DFT results

VSe2 (P63/mmc), (0001) surface by r2SCAN+rVV10 -> surface energy per unit area 0.2 J/m^2
Pb15Tm8ZnSb8O48(1-10) (#1) by r²SCAN -> surface energy per unit area 0.8 J/m^2
monoclinic YAM(001) by r²SCAN -> surface energy per unit area 1.4 J/m^2
Er2Au (Pnma), (012) surface by r²SCAN -> surface energy per unit area 1.3 J/m^2
Ac2Ir (Pnma), (001) surface by r²SCAN (remark: perhaps lowered by a distortion) -> surface energy per unit area 0.6 J/m^2
strontium platinum zinc phosphide Sr2Pt7ZnP3 (#119), (001)-oriented surface by r²SCAN -> surface energy per unit area 1.1 J/m^2
rubidium mercury selenide Rb2HgSe2 (#55), (111)-oriented surface by r2SCAN+rVV10 -> surface energy per unit area 0.3 J/m^2
Nd3Si6N11 (P4bm), (101) surface by r²SCAN -> surface energy per unit area 2.2 J/m^2
Lu7Y8WO20(O2)6(2-10) (#1) by r²SCAN -> surface energy per unit area 1.0 J/m^2
HfTa2N (P4/nmm), (111) surface by r²SCAN -> surface energy per unit area 2.4 J/m^2
Zr4SiAs(221) (#124) by r²SCAN -> surface energy per unit area 2.1 J/m^2
Sr3Sn4Sb (Cmc21), (001) surface by r2SCAN+rVV10 -> surface energy per unit area 0.5 J/m^2
Ni4Ir (I4/m), (231) surface by r²SCAN -> surface energy per unit area 2.4 J/m^2
intermetallic Cu8Ag(107) (#139) by r²SCAN -> surface energy per unit area 1.5 J/m^2
zirconium oxide Zr2O (#149), (11-22)-oriented surface by r2SCAN+rVV10 -> surface energy per unit area 1.9 J/m^2
niobium germanide Nb5Ge (#65), (131)-oriented surface by LDA -> surface energy per unit area 2.2 J/m^2